Simulation summary

crystal	space group	case	method	result
hexagonal La2O3	P-3m1	N substituting for O (6-fold site), under +1.5% of biaxial strain in the (0001) plane, 1 in 18	PBEsol	unit cell dimension a 3.963 Å; lattice parameter c 5.970 Å; mean dopant–neighbour distance over the 6 closest atoms 2.745 Å; volumetric strain based on volume per atom 0.497 %
FeGa3	P42/mnm	(001) surface, 13.0 Å film	PBEsol	magnetic moment 0.14 μB per atom
PtNiCuAl<sub>2</sub>	P3m1	-	PBEsol	volume 14.3 A^3/atom
MgSnN<sub>2</sub>	R3m	substitutional S impurity at the N site (next to 3 Mg and 1 Sn), 1 of 14 replaced	r²SCAN	unit cell dimension a 3.466 Å; lattice parameter c 16.89 Å; mean dopant–neighbour distance over the 4 closest atoms 2.420 Å; volumetric strain based on volume per atom 4.236 %